Simulation summary

DFT (r2SCAN) predicts that ordered HgS<sub>0.5</sub>Te<sub>0.5</sub> (R3m, No. 160) has a volume of 31 Å3/atom.
PET-OMat-S+D3(BJ) (machine-learned potential) predicts that NbTaLa<sub>2</sub>O<sub>8</sub> (C2, No. 5) (-0.75% biaxial strain parallel to (100)) has a volume of 14 Å3/atom.
PBE+D3(BJ) predicts that Mo4SSe7 (P3m1) (-0.5% biaxial strain in the (0001) plane) has a volume of 19 Å3/atom.
CHGNet 0.3.0+D3(BJ) (machine-learned potential) gives ordered Ga<sub>0.5</sub>Al<sub>0.5</sub>Sb (R3m, No. 160) a volume of 29 Å3/atom.
DFT (PBEsol) gives Ni<sub>2</sub>IrPtSi<sub>4</sub> (Pm, No. 6) a volume of 13 Å3/atom.
PET-OMat-S (machine-learned potential) gives MoCo2 (Fd-3m) (-1.2% biaxial strain in the (001) plane) a volume of 12 Å3/atom.
DFT (PBE) gives BeCdSSe (P3m1, No. 156) a volume of 21 Å3/atom.
DFT (PBE) gives Sr2VSbO6 (P4/mmm) a volume of 13 Å3/atom.